Formula, Symmetry, Case, Theory, Result
ZrSi2O6, No. 21, "+2% uniaxial strain along [100], other dimensions held", PET-OMAD-S (machine-learned potential), strain energy Es 2.808 meV/atom; longitudinal stress in uniaxial tension (+) or compression (−) 2.639 GPa
RuAs4, No. 14, +1% biaxial strain in the (100) plane, GGA-PBE, strain energy Es 2.118 meV/atom; direction-averaged in-plane stress σip (positive for tension) 1.784 GPa
BiSbTe3, -, "two-dimensional structure, +0.8% biaxial strain in its plane", DFT-LDA, "strain energy Es 0.878 meV/atom; average in-plane stress σ2D (+ tensile, − compressive) 0.613 N/m"
Co3NiSi8, No. 166, +2% biaxial strain in the (0001) plane, GFN1-xTB (tight binding), strain energy Es 7.583 meV/atom; direction-averaged in-plane stress σip (positive for tension) 4.228 GPa
BN, -, "two-dimensional structure, +1% biaxial strain in its plane", Tersoff (force field), "strain energy Es 5.958 meV/atom; average in-plane stress σ2D (+ tensile, − compressive) 3.450 N/m"
Cd3S2Se, No. 156, +0.75% biaxial strain in the (0001) plane, PET-OMAD-S (machine-learned potential), strain energy Es 0.868 meV/atom; direction-averaged in-plane stress σip (positive for tension) 0.702 GPa
CsFeS2, No. 71, -1.5% biaxial strain in the (001) plane, SevenNet-0 (machine-learned potential), strain energy Es 1.504 meV/atom; direction-averaged in-plane stress σip (positive for tension) -0.559 GPa
Cd2Hg2S2TeSe, No. 6, +2.4% uniaxial strain along [001], GGA-PBE, strain energy Es 2.108 meV/atom; longitudinal stress in uniaxial tension (+) or compression (−) 1.008 GPa